Computed values

rhombohedral Sc4P3 (space group R-3m) by r2SCAN meta-GGA → mean Bader basin volume (Sc) 14.6 Å³, mean Bader basin volume (P) 27.9 Å³
tetragonal Ni6GeTe2 (space group I4mm) by r2SCAN meta-GGA → mean Bader basin volume (Ni) 11.4 Å³, mean Bader basin volume (Ge) 12.9 Å³, mean Bader basin volume (Te) 24.2 Å³
cubic TiCuAgZn (space group F-43m) by r2SCAN meta-GGA → interband ε2 (0.5 eV) 23, interband ε2 (0.75 eV) 37, interband ε2 (1 eV) 36, interband ε2 (1.25 eV) 27, interband ε2 (1.5 eV) 17, interband ε2 (2 eV) 13
VMnCo2 (space group P4/mmm) by r2SCAN meta-GGA → interband ε2 (0.5 eV) 34, interband ε2 (0.75 eV) 40, interband ε2 (1 eV) 35, interband ε2 (1.25 eV) 33, interband ε2 (1.5 eV) 36, interband ε2 (2 eV) 36
trigonal PbGaSbO6 (space group P-31c) by r2SCAN shifted to the HSE06 gap → refractive index at long wavelengths 2.21, electronic permittivity 4.90, refractive index at 589 nm 2.34, birefringence at long wavelengths 0.014, birefringence at 589 nm 0.179, onset of direct absorption at 1 per μm 1.55 eV
monoclinic Rb4Zr6CCl18 (space group C2/m) by r2SCAN+rVV10 → volume 26.8 Å³ per atom
orthorhombic Mg2Pd5Pt (space group Pbam) by r2SCAN meta-GGA → permittivity at 633 nm (ε1) -6.2, permittivity at 633 nm (ε2) 17
Rb2Pu3O8(TeO3)2 (space group P-1) by r2SCAN meta-GGA → nearest neighbours (Pu–O) 1.77 Å, nearest neighbours (Te–O) 1.86 Å, nearest neighbours (Rb–O) 2.89 Å